Relaxed structures from a DFT study of the aqueous cleavage of the Si-Si bond of SiH2-SiH2 in the ring SiH2(SiH2)4 (a cluster model of amorphous silicon) by HF; 3 further explicit waters

They can include metastable forms and fragments. Learned potentials proposed many of the starting structures.

The reactants' complex (1 F, 17 H, 3 O and 5 Si atoms, singlet), relaxed in B3LYP-D4 in a continuum of water:
26
pbc="F F F"
Si -2.463 -0.906 1.218
Si -0.756 0.249 2.363
Si 1.309 -0.415 1.439
Si 0.891 -2.309 0.1
Si -1.437 -2.455 -0.234
F 2.348 2.766 -1.805
O -0.002 3.119 -0.33
O -0.619 0.556 -1.06
O 1.574 0.614 -2.587
H -3.33 0.037 0.46
H -3.337 -1.616 2.195
H -0.939 1.723 2.262
H -0.794 -0.104 3.811
H 2.279 -0.746 2.522
H 1.905 0.681 0.633
H 1.378 -3.533 0.796
H 1.618 -2.217 -1.197
H -1.787 -2.16 -1.65
H -1.913 -3.838 0.057
H 2.064 1.844 -2.143
H 0.174 3.168 0.622
H 0.881 3.131 -0.753
H -1.442 0.553 -1.572
H -0.509 1.491 -0.753
H 2.169 -0.109 -2.334
H 0.736 0.476 -2.059

The products' complex (1 F, 17 H, 3 O and 5 Si atoms, singlet), relaxed in B3LYP-D4 in a continuum of water:
26
pbc="F F F"
Si 0.604 -1.227 -1.167
Si -1.489 -1.897 -0.336
Si -2.373 -0.337 1.172
Si 1.847 -1.834 2.393
Si 1.909 -0.35 0.576
F -2.517 -1.196 2.599
O -0.292 2.865 -0.581
O 1.866 2.43 -2.241
O -2.195 0.972 -0.936
H 1.313 -2.412 -1.727
H 0.451 -0.235 -2.265
H -2.443 -2.123 -1.456
H -1.297 -3.204 0.358
H -3.772 0.088 0.952
H -1.472 0.758 1.588
H 2.639 -1.328 3.546
H 2.387 -3.162 1.996
H 3.317 -0.144 0.136
H 1.366 0.963 1.014
H 1.679 1.67 -2.816
H 0.054 2.718 0.313
H 0.439 -2.018 2.834
H -3.029 1.442 -1.089
H 2.033 3.164 -2.853
H -1.508 1.682 -0.833
H 0.482 2.715 -1.176
